hydroxylated monoclinic ZrO2(001), with 7.5 bridging OH per nm², after replacing 3.7 OH per nm² by F, 1.07 nm² cell; r²SCAN+rVV10 (remark: from a provisional projection); mean ICOHP of the intact back bonds to O before the modification (surface Zr bonded to 1 F of the added atoms): -4.35 eV; mean ICOHP of the intact back bonds to O after the modification (surface Zr bonded to 1 F of the added atoms): -4.36 eV